Relaxed structures from a DFT study of these cases:
- N on O's site with added H near the interface of amorphous Al2O3 on amorphous InGa3Zn2O8
- N on O's site near the interface of amorphous Al2O3 on amorphous InGa3Zn2O8

They can include metastable forms and reference structures, such as a clean host or a free molecule. Learned potentials proposed many of the starting structures, and made any amorphous part.

A periodic cell (Al52Ga30HIn10NO157Zn20, charge +4), relaxed in r2SCAN:
271
Lattice="11 0 0 0 11 0 0 0 25.3497" pbc="T T T"
Ga 8.401 3.74 0.136
In 2.565 3.831 0.335
O 7.805 9.366 0.303
O 0.351 9.87 0.305
Zn 7.238 0.278 0.611
Zn 3.664 0.658 0.719
O 5.624 7.128 0.778
Ga 9.594 9.126 0.886
Ga 5.683 5.213 0.96
Ga 3.498 7.272 1.061
O 5.855 3.212 1.224
O 8.947 5.309 1.168
In 10.967 6.165 1.178
O 3.741 5.326 1.33
O 1.562 7.659 1.285
O 9.114 2.678 1.514
Zn 0.062 2.852 1.617
O 0.487 0.974 1.744
O 3.073 2.328 1.74
O 3.372 10.113 1.845
Zn 1.524 9.646 1.899
O 9.058 10.462 2.201
O 9.877 7.772 2.269
O 6.378 0.518 2.361
O 0.715 4.503 2.378
Zn 8.298 6.471 2.584
Ga 6.137 2.277 2.738
O 5.986 5.428 2.908
O 3.963 7.718 2.869
Zn 8.901 3.79 2.975
Ga 10.371 0.374 3.076
O 7.254 7.945 3.141
Zn 4.205 4.631 3.204
In 7.33 9.97 3.425
Ga 2.854 1.994 3.505
Ga 5.65 7.199 3.48
O 0.448 9.823 3.617
Ga 3.928 9.897 3.56
O 4.663 2.735 3.928
Ga 10.611 8.145 3.91
O 7.382 2.823 4.038
Ga 1.142 4.821 4.118
O 9.014 5.309 4.087
O 0.815 6.743 4.156
O 2.969 0.382 4.278
O 10.013 1.768 4.266
Zn 2.66 7.222 4.278
O 5.499 9.699 4.461
O 1.734 2.954 4.593
O 3.063 5.264 4.675
O 8.509 10.708 4.999
Ga 8.268 1.545 5.125
O 3.039 8.899 5.117
Zn 1.65 10.312 5.153
O 5.377 7.175 5.354
Ga 5.402 2.624 5.645
O 9.863 8.065 5.573
In 7.956 4.672 5.666
Zn 10.771 2.71 5.79
O 0.387 4.624 5.857
O 6.573 1.259 6.053
Zn 4.541 5.709 6.118
Ga 4.726 8.809 6.057
O 5.996 4.333 6.173
Zn 10.807 6.438 6.255
O 8.787 2.84 6.491
In 2.28 3.82 6.561
In 9.043 9.622 6.699
O 0.52 10.327 6.676
O 3.972 2.547 6.823
O 4.521 10.448 7.037
O 8.989 5.851 7.19
H 8.523 6.698 7.233
O 7.02 9.18 7.312
Ga 6.292 10.882 7.308
O 1.234 7.111 7.382
O 0.896 2.434 7.47
O 3.388 5.267 7.64
Ga 0.748 8.793 7.746
Zn 1.44 0.581 7.784
O 4.309 8.023 7.888
O 8.848 0.255 8.088
N 6.383 5.09 8.294
In 8.094 2.172 8.444
Ga 4.378 1.852 8.471
O 10.027 8.853 8.46
O 6.131 1.262 8.662
Zn 2.679 7.02 8.723
Ga 3.844 9.809 8.725
O 7.265 4.356 8.795
O 3.082 0.673 8.891
O 2.023 9.382 8.905
Ga 4.585 4.826 8.968
Zn 9.138 5.257 9.145
In 6.121 7.921 9.05
Ga 0.343 2.748 9.267
O 9.608 3.334 9.406
O 0.216 0.876 9.688
O 4.351 3.197 9.743
O 5.455 9.796 9.736
O 1.623 3.938 9.832
O 7.863 7.136 9.828
Ga 9.554 10.961 9.818
O 4.804 6.328 9.971
Ga 9.514 7.965 9.994
O 10.333 6.349 10.165
Zn 1.85 10.997 10.392
O 8.198 1.13 10.506
Zn 6.284 0.343 10.617
O 2.249 6.929 10.706
Ga 2.955 3.24 10.988
O 9.736 9.522 11.01
In 0.819 5.42 11.255
O 3.007 9.79 11.283
O 2.346 1.63 11.529
In 9.155 2.617 11.758
Zn 7.701 6.307 11.771
Ga 4.267 6.428 11.785
O 5.243 1.1 12.048
O 10.967 3.591 12.017
O 3.462 4.664 12.05
Ga 2.166 8.354 11.984
O 8.152 4.485 12.075
O 5.966 7.066 12.253
Zn 3.698 0.087 12.572
O 10.248 1.016 12.794
Ga 1.038 1.389 12.873
O 8.414 7.886 12.858
Ga 9.803 9.114 12.901
O 0.562 8.303 12.966
O 3.428 7.51 13.059
O 0.7 5.645 13.317
Ga 6.146 1.898 13.417
Ga 6.662 8.296 13.514
O 1.964 10.915 13.506
O 7.999 2.118 13.583
O 5.977 3.718 13.616
O 6.512 10.096 13.741
Al 7.811 4.124 13.806
Zn 4.107 4.155 13.792
Al 0.168 4.056 13.864
O 1.37 2.74 13.992
Al 0.71 7.069 14.306
O 9.517 4.004 14.54
O 9.712 10.025 14.473
Ga 9.415 0.935 14.608
O 7.495 5.649 14.735
Al 3.746 7.524 14.907
O 4.202 5.722 15.015
O 5.496 1.389 15.109
O 5.777 7.631 15.068
O 3.43 9.327 15.124
Al 2.048 10.45 15.192
O 2.086 6.839 15.321
O 10.319 7.29 15.311
Al 6.457 10.868 15.31
O 3.299 3.441 15.502
Al 5.887 5.804 15.616
Al 8.759 6.51 15.737
O 10.558 1.906 15.84
Al 1.509 2.51 15.8
O 0.829 4.291 15.784
O 8.052 0.391 15.899
Al 2.528 5.144 15.854
O 2.335 0.958 16.032
Al 9.981 8.995 15.998
O 8.289 8.241 16.081
O 0.717 9.636 16.054
Al 4.802 2.717 16.182
Al 9.841 3.562 16.361
O 5.861 4.136 16.451
O 5.782 9.815 16.522
Al 6.637 8.233 16.738
Al 4.123 9.374 16.777
O 8.153 2.866 16.941
O 9.039 5.177 16.897
O 4.102 7.645 16.997
O 6.757 6.386 17.151
Al 7.377 4.413 17.356
Al 8.043 1.212 17.482
O 2.646 5.294 17.595
O 4.385 1.96 17.674
O 2.956 10.21 17.664
O 1.623 2.579 17.751
Al 1.208 9.621 17.794
Al 2.761 1.039 17.923
O 10.272 9.118 18.103
O 10.402 3.47 18.18
Al 2.944 6.965 18.152
O 6.618 0.622 18.338
O 1.491 7.957 18.258
Al 1.307 4.329 18.378
O 9.448 0.814 18.485
Al 0.007 1.81 18.549
O 6.944 8.546 18.463
O 0.988 0.222 18.589
O 0.231 5.716 18.621
Al 7.354 6.844 18.924
Al 9.566 5.048 18.955
Al 10.852 7.428 18.973
O 7.605 4.777 19.074
O 9.099 6.857 19.07
Al 5.223 1.565 19.218
Al 6.483 10.074 19.38
Al 9.552 10.247 19.355
O 3.49 0.945 19.685
O 4.84 9.35 19.671
O 3.579 6.792 19.77
O 6.058 2.915 20.138
O 2.042 4.221 20.065
O 6.084 6.452 20.104
O 8.058 10.056 20.244
O 0.581 1.901 20.259
Al 1.096 0.151 20.486
Al 6.261 4.706 20.512
O 5.816 0.46 20.639
O 2.217 9.741 20.614
O 9.885 4.688 20.685
O 0.274 7.497 20.701
Al 5.017 7.828 20.652
Al 3.894 10.479 20.681
Al 3.065 5.493 20.824
O 10.547 10.323 20.783
Al 1.456 3.016 21.237
O 4.498 4.616 21.418
Al 6.675 1.816 21.464
Al 0.155 5.812 21.539
Al 1.839 8.133 21.532
O 6.338 8.56 21.695
O 1.912 6.242 21.921
O 3.696 8.159 21.909
Al 7.723 9.532 21.904
O 8.357 2.294 21.963
O 7.303 4.852 22.028
Al 8.969 4.139 22.114
O 1.118 0.392 22.303
O 2.816 2.424 22.269
O 0.579 3.986 22.374
O 4.039 10.907 22.509
Al 4.258 3.37 22.644
Al 10.749 10.145 22.591
O 9.219 9.029 22.738
O 9.935 5.991 22.826
O 7.236 0.041 22.906
O 5.731 2.409 22.857
Al 2.606 0.798 23.048
O 0.95 8.81 23.065
Al 6.697 5.752 23.431
Al 8.566 1.306 23.455
O 5.121 6.367 23.537
Al 9.363 7.443 23.546
Al 4.3 7.874 23.504
Al 5.5 10.753 23.52
O 10.072 0.443 23.915
O 9.392 3.688 23.897
Al 0.139 3.976 24.028
O 7.698 7.085 24.087
O 5.435 9.117 24.212
O 4.166 3.458 24.427
O 2.25 0.541 24.732
Al 5.815 2.598 24.747
O 2.989 7.932 24.707
O 7.613 1.932 24.847
O 6.748 4.536 24.8
Al 1.175 8.358 24.794
O 5.311 0.801 24.984
O 0.672 2.595 25.047
O 1.026 5.146 25.012
O 10.366 7.695 25.009
Al 6.644 8.15 25.072
Al 0.513 0.722 25.201

A periodic cell (Al52Ga30HIn10NO157Zn20, charge +4), relaxed in r2SCAN:
271
Lattice="11 0 0 0 11 0 0 0 25.3497" pbc="T T T"
Ga 8.415 3.787 0.144
O 7.889 9.359 0.272
O 0.342 9.866 0.284
In 2.593 3.893 0.413
Zn 7.625 0.35 0.699
Zn 3.65 0.651 0.711
O 5.675 7.146 0.753
Ga 9.642 9.062 0.893
Ga 5.613 5.198 1.005
O 8.989 5.342 1.083
Ga 3.472 7.296 1.07
O 5.866 3.197 1.245
O 3.748 5.427 1.23
In 10.997 6.143 1.171
O 1.551 7.672 1.225
O 9.147 2.653 1.448
Zn 0.099 2.848 1.604
O 0.506 0.962 1.733
O 3.071 2.299 1.705
O 3.382 10.072 1.782
Zn 1.534 9.648 1.883
O 9.078 10.506 2.127
O 6.405 0.423 2.223
O 0.814 4.484 2.329
O 9.899 7.737 2.283
Zn 8.325 6.356 2.613
Ga 6.114 2.144 2.69
O 6.044 5.475 2.887
O 3.973 7.764 2.868
Ga 10.415 0.335 3.071
Zn 8.937 3.512 3.074
O 7.323 7.901 3.177
Ga 5.663 7.254 3.436
In 7.356 9.94 3.361
Ga 2.863 1.993 3.471
Ga 3.906 9.848 3.516
O 0.457 9.788 3.585
Zn 4.72 4.569 3.896
Ga 10.718 8.068 3.907
O 4.705 2.548 3.95
O 7.395 2.569 3.996
O 9.04 5.132 4.025
O 1.004 6.758 4.029
Ga 1.263 4.86 4.071
O 2.922 0.347 4.181
O 10.029 1.746 4.224
O 5.522 9.752 4.378
Zn 2.845 7.184 4.481
O 1.764 2.956 4.571
O 3.132 5.219 4.793
O 8.558 10.603 4.96
Zn 1.661 10.297 5.142
Ga 8.316 1.423 5.172
O 3.103 8.95 5.162
O 5.249 7.231 5.3
O 9.946 7.982 5.562
Ga 5.474 2.46 5.675
Zn 10.924 2.726 5.676
O 5.987 4.284 5.72
In 8.052 4.603 5.705
O 0.48 4.669 5.813
Ga 4.884 8.964 6.044
O 6.706 1.24 6.279
Zn 10.689 6.341 6.407
O 8.915 2.746 6.458
In 2.401 3.955 6.542
Zn 4.942 5.827 6.486
In 8.842 9.384 6.632
O 0.455 10.364 6.596
O 4.035 2.617 6.829
O 4.583 10.582 7.034
O 6.796 9.05 7.139
O 8.972 5.715 7.199
O 0.972 2.483 7.427
O 1.159 7.12 7.444
H 7.414 6.217 7.552
Zn 1.432 0.589 7.717
Ga 0.672 8.831 7.671
Ga 6.35 10.84 7.672
O 3.558 5.289 7.786
N 6.442 6.045 7.889
O 4.16 8.155 7.977
O 8.447 0.066 8.123
In 8.064 2.16 8.326
O 9.945 8.897 8.432
Ga 4.353 1.97 8.501
O 6.518 4.874 8.621
Ga 3.759 9.926 8.635
Zn 2.648 7.009 8.728
O 6.111 1.491 8.795
O 1.889 9.613 8.791
O 3.071 0.774 8.901
Zn 9.206 5.218 8.987
In 5.986 7.958 9.076
Ga 0.277 2.761 9.154
Ga 4.686 4.905 9.219
O 9.507 3.328 9.354
O 5.57 10.015 9.512
O 0.081 0.9 9.58
O 4.278 3.259 9.837
O 1.49 3.973 9.835
Ga 9.461 10.921 9.769
O 7.715 7.395 10.013
Ga 9.437 7.996 9.965
O 4.667 6.458 10.135
Zn 1.76 0.035 10.322
O 10.069 6.311 10.268
O 8.202 1.141 10.512
Zn 6.285 0.488 10.642
O 1.943 7.02 10.609
Ga 2.818 3.294 10.991
O 9.764 9.532 11.003
In 0.681 5.463 11.245
O 2.97 9.802 11.194
O 2.256 1.645 11.496
In 9.121 2.616 11.747
Zn 7.778 6.318 11.742
Ga 2.132 8.35 11.904
O 10.912 3.61 12.041
Ga 4.361 6.39 11.961
O 5.214 1.094 12.099
O 8.11 4.469 12.1
O 3.407 4.683 12.087
O 6.038 6.955 12.43
Zn 3.637 0.097 12.494
O 10.219 1.026 12.817
Ga 1.002 1.398 12.875
O 8.472 7.865 12.929
Ga 9.821 9.137 12.887
O 3.402 7.542 13.032
O 0.576 8.342 12.99
O 0.662 5.661 13.324
Ga 6.127 1.889 13.457
O 1.947 10.927 13.487
O 7.978 2.122 13.612
Ga 6.735 8.272 13.583
O 5.942 3.708 13.66
Zn 4.061 4.107 13.798
Al 7.785 4.118 13.823
O 6.549 10.072 13.783
Al 0.139 4.067 13.859
O 1.349 2.753 13.995
Al 0.705 7.092 14.298
O 9.706 10.031 14.48
Ga 9.399 0.939 14.615
O 9.499 4.023 14.567
O 7.482 5.63 14.784
Al 3.73 7.532 14.893
O 4.187 5.723 14.992
O 5.494 1.376 15.15
O 5.768 7.63 15.111
O 3.42 9.332 15.12
Al 2.034 10.45 15.166
O 2.079 6.844 15.317
O 10.332 7.291 15.338
Al 6.463 10.86 15.337
O 3.282 3.436 15.519
Al 5.864 5.802 15.627
Al 8.775 6.499 15.728
Al 1.49 2.506 15.8
O 0.817 4.294 15.807
Al 2.512 5.148 15.847
O 8.055 0.393 15.924
O 10.548 1.913 15.857
O 2.317 0.949 16.03
Al 9.971 8.996 15.985
O 8.28 8.224 16.088
O 0.714 9.635 16.053
Al 4.793 2.718 16.192
Al 9.835 3.574 16.367
O 5.835 4.142 16.479
O 5.78 9.813 16.553
Al 6.627 8.22 16.752
Al 4.116 9.377 16.765
O 9.043 5.196 16.932
O 8.147 2.887 16.956
O 4.084 7.651 17
O 6.73 6.377 17.187
Al 7.361 4.435 17.363
Al 8.04 1.231 17.492
O 2.627 5.299 17.592
O 4.369 1.961 17.681
O 2.961 10.207 17.677
O 1.615 2.571 17.753
Al 1.208 9.625 17.784
Al 2.754 1.037 17.92
Al 2.93 6.968 18.139
O 10.261 9.116 18.107
O 10.409 3.481 18.187
O 6.614 0.636 18.343
O 1.479 7.961 18.268
Al 1.294 4.319 18.363
O 9.443 0.825 18.496
Al 0.005 1.81 18.547
O 6.944 8.541 18.48
O 0.982 0.216 18.587
O 0.23 5.723 18.655
Al 7.342 6.835 18.936
Al 9.55 5.041 18.958
Al 10.834 7.441 18.952
O 7.6 4.783 19.089
O 9.095 6.861 19.098
Al 5.21 1.577 19.22
Al 6.48 10.084 19.368
Al 9.551 10.254 19.355
O 3.469 0.953 19.689
O 4.842 9.343 19.686
O 3.584 6.786 19.753
O 6.046 2.912 20.146
O 2.037 4.213 20.052
O 6.074 6.446 20.121
O 8.052 10.069 20.246
O 0.576 1.899 20.257
Al 1.109 0.149 20.478
Al 6.255 4.695 20.532
O 5.787 0.454 20.625
Al 4.994 7.809 20.64
O 2.239 9.737 20.613
O 9.872 4.671 20.683
O 0.264 7.487 20.697
Al 3.916 10.507 20.69
Al 3.068 5.477 20.79
O 10.562 10.299 20.773
Al 1.466 3.002 21.238
O 4.481 4.617 21.426
Al 6.662 1.797 21.48
Al 0.133 5.766 21.549
Al 1.849 8.17 21.547
O 6.348 8.569 21.657
O 1.892 6.276 21.845
O 8.35 2.308 21.93
O 3.705 8.135 21.915
Al 7.728 9.569 21.919
O 7.29 4.857 22.04
Al 8.944 4.135 22.116
O 1.13 0.393 22.283
O 2.821 2.418 22.269
O 0.606 4.013 22.361
O 4.046 10.893 22.51
Al 10.748 10.163 22.599
Al 4.253 3.375 22.675
O 9.22 9.037 22.726
O 9.901 5.995 22.796
O 7.225 0.088 22.863
O 5.731 2.426 22.856
O 0.95 8.814 23.047
Al 2.613 0.791 23.056
Al 8.582 1.362 23.443
Al 6.706 5.744 23.464
O 5.128 6.392 23.477
Al 9.363 7.449 23.544
Al 4.324 7.915 23.524
Al 5.504 10.808 23.559
O 10.068 0.454 23.886
O 9.399 3.656 23.87
Al 0.16 3.935 24.026
O 7.697 7.099 24.057
O 5.51 9.132 24.162
O 4.163 3.49 24.438
O 2.232 0.492 24.715
O 3.011 7.99 24.692
O 7.615 1.928 24.838
Al 5.799 2.597 24.779
O 6.735 4.541 24.821
Al 1.187 8.368 24.79
O 5.231 0.859 24.948
O 0.676 2.565 25.028
O 1.031 5.134 24.975
O 10.389 7.68 24.981
Al 6.697 8.177 25.085
Al 0.519 0.716 25.206

A periodic cell (Al52Ga30HIn10NO157Zn20, charge +4), relaxed in r2SCAN:
271
Lattice="11 0 0 0 11 0 0 0 25.3497" pbc="T T T"
Ga 8.401 3.803 0.16
In 2.556 3.86 0.329
O 7.81 9.384 0.301
O 0.355 9.911 0.305
Zn 7.256 0.304 0.602
Zn 3.663 0.687 0.72
O 5.625 7.151 0.761
Ga 9.6 9.153 0.887
Ga 5.674 5.235 0.957
O 8.953 5.388 1.127
Ga 3.5 7.307 1.059
O 5.844 3.231 1.216
In 10.969 6.205 1.176
O 3.733 5.358 1.324
O 1.565 7.699 1.265
O 9.066 2.75 1.558
Zn 0.014 2.916 1.625
O 0.461 1.038 1.749
O 3.071 2.359 1.727
O 3.37 10.127 1.822
Zn 1.52 9.676 1.897
O 9.05 10.521 2.171
O 6.331 0.521 2.316
O 9.877 7.814 2.281
O 0.719 4.551 2.369
Zn 8.316 6.463 2.61
Ga 6.074 2.27 2.721
O 5.981 5.453 2.891
O 3.977 7.746 2.862
Ga 10.351 0.424 3.077
Zn 8.808 3.723 3.111
Zn 4.191 4.684 3.205
O 7.277 7.961 3.159
In 7.333 10.001 3.376
Ga 2.832 2.058 3.496
Ga 5.663 7.221 3.466
Ga 3.938 9.94 3.537
O 0.438 9.877 3.601
O 4.631 2.798 3.924
Ga 10.638 8.186 3.911
O 7.271 2.766 4.079
Ga 1.109 4.913 4.108
O 8.958 5.294 4.133
O 0.861 6.815 4.098
O 2.979 0.437 4.235
O 9.953 1.832 4.256
Zn 2.701 7.279 4.315
O 5.517 9.776 4.422
O 1.688 3.006 4.575
O 3.061 5.302 4.699
O 8.487 10.727 4.982
O 3.084 8.968 5.113
Zn 1.678 10.361 5.107
Ga 8.244 1.563 5.176
O 5.367 7.228 5.335
Ga 5.484 2.732 5.606
O 9.908 8.11 5.586
Zn 10.765 2.785 5.756
O 0.373 4.704 5.846
In 8.031 4.873 5.881
Ga 4.838 8.914 6.037
Zn 4.555 5.771 6.134
O 6.59 1.35 6.162
O 6.037 4.43 6.213
Zn 10.658 6.439 6.389
O 8.8 2.888 6.521
In 2.296 3.891 6.501
In 8.834 9.504 6.644
O 0.523 10.444 6.601
O 4.008 2.655 6.782
O 4.502 10.561 7.02
O 6.779 9.171 7.128
O 0.912 2.505 7.44
O 8.976 5.979 7.364
O 1.084 7.184 7.45
Ga 6.289 10.957 7.389
O 3.348 5.354 7.641
Ga 0.707 8.919 7.643
Zn 1.489 0.655 7.69
O 4.186 8.091 7.857
O 8.543 0.167 8.018
Ga 4.346 1.937 8.429
In 8.048 2.18 8.423
N 6.347 5.139 8.402
H 8.146 7.014 8.391
O 10.03 9.069 8.51
Ga 3.783 9.905 8.648
O 6.077 1.349 8.734
Zn 2.567 7.085 8.716
O 1.974 9.478 8.836
O 3.047 0.765 8.877
O 7.21 4.389 8.906
Ga 4.51 4.897 8.984
Zn 9.233 5.116 9.041
In 5.914 7.965 9.026
Ga 0.345 2.711 9.231
O 7.883 7.462 9.259
O 9.601 3.265 9.421
O 0.15 0.844 9.593
O 4.269 3.262 9.727
O 5.408 9.867 9.68
Ga 9.519 10.865 9.663
O 1.539 3.964 9.864
O 4.663 6.418 10.015
Ga 9.569 8.002 9.967
Zn 1.788 10.977 10.338
O 8.217 1.068 10.463
O 9.883 6.284 10.469
Zn 6.276 0.387 10.595
O 1.856 6.99 10.589
Ga 2.9 3.269 10.991
O 9.712 9.514 11.022
O 2.941 9.76 11.246
In 0.65 5.407 11.262
O 2.302 1.629 11.485
In 9.168 2.494 11.767
Ga 4.513 6.334 11.889
Ga 2.173 8.267 11.923
O 5.233 1.053 12.061
O 10.94 3.543 12.056
O 8.15 4.335 12.135
O 3.534 4.656 12.059
Zn 8.065 6.194 12.079
O 6.21 6.994 12.206
Zn 3.671 0.046 12.511
O 10.275 0.94 12.824
Ga 1.055 1.373 12.875
O 8.538 7.875 12.923
Ga 9.897 9.162 12.904
O 3.529 7.474 12.96
O 0.618 8.307 13.01
O 0.598 5.636 13.324
Ga 6.148 1.808 13.438
Ga 6.766 8.274 13.528
O 1.99 10.913 13.508
O 8.007 2.018 13.615
O 5.987 3.631 13.667
Zn 4.109 4.066 13.798
O 6.589 10.068 13.75
Al 0.166 4.021 13.895
Al 7.821 3.99 13.867
O 1.395 2.723 13.995
Al 0.701 7.052 14.324
O 9.737 9.995 14.51
O 9.522 3.909 14.581
Ga 9.443 0.89 14.651
O 7.539 5.597 14.715
Al 3.785 7.489 14.853
O 4.244 5.683 14.972
O 5.809 7.589 15.026
O 5.518 1.328 15.141
O 3.451 9.282 15.095
O 2.132 6.795 15.25
Al 2.074 10.422 15.184
Al 6.501 10.823 15.331
O 10.347 7.25 15.384
O 3.326 3.407 15.513
Al 5.92 5.762 15.595
Al 1.534 2.482 15.808
O 0.858 4.271 15.773
Al 2.557 5.116 15.84
Al 8.769 6.479 15.775
O 8.084 0.344 15.94
O 10.592 1.866 15.874
O 2.361 0.93 16.032
Al 10.002 8.965 16.035
O 8.295 8.216 16.074
O 0.75 9.604 16.053
Al 4.831 2.678 16.191
Al 9.845 3.511 16.391
O 5.885 4.106 16.451
O 5.798 9.765 16.514
Al 6.649 8.195 16.746
Al 4.138 9.333 16.755
O 9.048 5.13 16.91
O 8.158 2.824 16.962
O 4.133 7.604 16.977
O 6.788 6.356 17.13
Al 7.388 4.376 17.376
Al 8.052 1.173 17.514
O 2.666 5.277 17.58
O 2.983 10.178 17.648
O 4.402 1.94 17.686
O 1.646 2.561 17.748
Al 1.238 9.599 17.79
Al 2.783 1.01 17.924
Al 2.972 6.943 18.144
O 10.288 9.099 18.092
O 10.417 3.443 18.19
O 1.512 7.929 18.242
O 6.619 0.584 18.346
Al 1.333 4.309 18.377
O 9.469 0.792 18.497
Al 0.03 1.784 18.545
O 6.955 8.511 18.469
O 1.015 0.202 18.581
O 0.249 5.691 18.612
Al 7.371 6.815 18.935
Al 9.585 5.027 18.959
O 9.119 6.836 19.049
Al 10.875 7.402 18.964
O 7.616 4.762 19.084
Al 5.232 1.536 19.233
Al 6.491 10.038 19.395
Al 9.572 10.224 19.36
O 3.499 0.916 19.687
O 4.842 9.329 19.661
O 3.594 6.774 19.765
O 6.072 2.89 20.143
O 2.054 4.212 20.065
O 6.091 6.43 20.102
O 8.075 10.045 20.239
O 0.602 1.889 20.252
Al 1.117 0.141 20.484
Al 6.261 4.685 20.523
O 5.822 0.435 20.649
Al 5.029 7.812 20.648
O 2.222 9.723 20.604
O 9.888 4.692 20.694
O 0.284 7.485 20.691
Al 3.902 10.45 20.69
Al 3.074 5.485 20.825
O 10.567 10.313 20.781
Al 1.459 3.01 21.241
O 4.507 4.605 21.41
Al 6.684 1.79 21.479
Al 0.166 5.809 21.548
Al 1.844 8.13 21.535
O 6.359 8.56 21.662
O 1.925 6.241 21.919
O 3.708 8.167 21.898
Al 7.731 9.542 21.907
O 8.366 2.3 21.96
O 7.308 4.854 22.031
Al 8.964 4.127 22.114
O 1.133 0.392 22.296
O 2.823 2.427 22.265
O 0.582 3.987 22.374
O 4.037 10.906 22.512
Al 4.264 3.371 22.647
Al 10.758 10.159 22.596
O 9.227 9.046 22.741
O 9.965 6.006 22.846
O 7.24 0.067 22.892
O 5.736 2.412 22.858
Al 2.611 0.808 23.052
O 0.956 8.817 23.061
Al 6.703 5.767 23.427
Al 8.578 1.337 23.467
O 5.126 6.38 23.508
Al 4.31 7.889 23.498
Al 5.502 10.776 23.522
Al 9.375 7.46 23.552
O 10.083 0.469 23.91
O 9.38 3.702 23.902
Al 0.128 4.02 24.027
O 7.703 7.104 24.071
O 5.457 9.131 24.188
O 4.166 3.479 24.423
O 2.243 0.587 24.734
O 3.002 7.963 24.697
Al 5.818 2.616 24.752
O 6.745 4.559 24.801
Al 1.185 8.388 24.797
O 7.619 1.951 24.853
O 5.303 0.823 24.975
O 1.029 5.187 25.001
O 10.37 7.737 25.011
O 0.65 2.64 25.057
Al 6.657 8.168 25.066
Al 0.509 0.767 25.213
